Simulation summary

| Formula | Case | Method | Remark | Result |
|---|---|---|---|---|
| one additional O atom incorporated in an amorphous Al60Ti40 matrix | in one cell, at the most stable site, with nearby atoms Ti 1.96, Ti 1.96, Ti 1.98, Ti 1.99 Å away, without zero-point energy | RPBE on rescaled r²SCAN geometries | not checked against measurements; a learned potential made the glass | energy change per atom on dissolving from triplet O2 gas into the most stable site -4.09 eV |
| clean ruthenium (0001) surface | reaction [C5H6O2]H* + RuCp2 → [C5H6O2]Ru(C5H5)* + CpH (RuCp2 = bis(cyclopentadienyl)ruthenium) at a full inhibitor layer of acetylacetone (enol) (bound by Hacac → C5H7O2* + ½ H2; 2.5 per nm²), less one molecule per cell,, 1.57 nm² cell, gas at 10 Pa | transition-state theory on optB88-vdW//r²SCAN+rVV10 | not checked against measurements; from a constrained structure, not a true saddle; with estimated vibrations | log10(net TOF / s⁻¹) at 150 °C, without competing reactions -0.3; log10(net TOF / s⁻¹) at 250 °C, without competing reactions -0.3; log10(net TOF / s⁻¹) at 350 °C, without competing reactions -0.3 |